hexagonal Co6 Ge1 Si1 Sn1 (space group P-6, #174) / MACE-MPA-0 (machine-learned potential) (remark: without LO-TO splitting) / top zone-centre optical mode 362 cm-1
h-BN, +2.4% biaxial strain in the (0001) plane, other dimensions held / LDA (remark: doubtful) / hole conductivity effective mass (directional harmonic mean) 0.925 m_0
zinc-blende AlP (space group F-43m), -0.5% biaxial strain in the (110) plane / GW (G₀W₀@PBE) / calculated lowest direct band-gap energy E<sub>dir</sub> 4.142 eV [measured: unstrained AlP (zincblende, F-43m): smallest direct gap 3.62 eV (298 K)]
Pt1 S1 Se1, 2D sheet, on the lattice of SnSSe / PBEsol / calculated band gap E<sub>g</sub> 1.30 eV
orthorhombic Mo3 S6 Se2 Ta1 (space group Imm2, #44), +1% uniaxial strain along [100] / PBE+D3(BJ) / strain-induced change in total energy 1.094 meV/atom / uniaxial stress σ (positive in tension) 1.914 GPa
wurtzite ZnS (space group P63mc), +1.6% uniaxial strain along [11-20] / LDA / frequency of the lowest Γ-point optical mode (negative values denote imaginary frequencies) 61.60 cm-1
Mg2ZnO3 (space group P-3m1), +2.4% biaxial strain in the (0001) plane, other dimensions held / r2SCAN+D4 / strain-induced change in total energy 14.10 meV/atom / mean in-plane stress (negative in compression) 9.559 GPa
monoclinic Br3 Cl3 Cs2 Ge2 (space group Cm, #8) / PET-OMAD-S (machine-learned potential) / mean atomic volume 31.8 Å³/atom
Sn2PbSi (space group Pmm2), -0.75% biaxial strain in the (001) plane / MACE-MPA-0 (machine-learned potential) / mean atomic volume 32.5 Å³/atom
NiCu9 (space group P-6m2), +1% uniaxial strain along [11-20] / MACE-MPA-0 (machine-learned potential) / strain-induced change in total energy 0.467 meV/atom / uniaxial stress σ (positive in tension) 1.228 GPa
ZnTiBr6 (space group R-3) / PBEsol / calculated lowest direct band-gap energy E<sub>dir</sub> 1.236 eV
S2 Ti1, 2D sheet / revPBE / electron affinity χ 5.64 eV